crystal; case; method; remark; result
one NH3 molecule on free-standing graphene with a six-atom hole (one ring); dissociated and chemisorbed; r2SCAN+rVV10; one such state, which may not be the lowest; "distance dCM along the surface normal from the sheet's mid-plane to the centre of mass 0.00 Å; lateral distance of the center of mass from the defect center 1.43 Å; Bader charge of the molecule's atoms together -0.64 e; minimum distance between N of the molecule and C of the sheet 1.45 Å; minimum distance between H of the molecule and C of the sheet 1.08 Å; longest N-H distance between the molecule's formerly bonded atoms 2.559 Å"
one CO molecule on free-standing monolayer h-BN with a triangular nine-atom hole (six B and three N) whose 9 rim atoms each carry one H; at the saddle point for passage through the sheet; r2SCAN+rVV10; -; "distance dCM along the surface normal from the sheet's mid-plane to the centre of mass 0.06 Å; lateral distance of the center of mass from the defect center 0.44 Å; acute angle between the line from the molecule's O to its C and the sheet's normal 29 degrees; molecular Bader charge -0.02 e; minimum distance between O of the molecule and H of the sheet 2.22 Å; minimum distance between C of the molecule and H of the sheet 2.37 Å"
single Cl2 molecule on a pristine freestanding hexagonal SiO2 bilayer; at its physisorption site; r2SCAN+rVV10; -; "distance dCM along the surface normal from the sheet's mid-plane to the centre of mass 4.82 Å; acute angle between the molecule's axis and the sheet's normal 58 degrees; molecular Bader charge 0.00 e; minimum distance between Cl of the molecule and O of the sheet 3.10 Å; minimum distance between Cl of the molecule and Si of the sheet 3.87 Å; Cl-Cl bond length in the molecule 1.982 Å"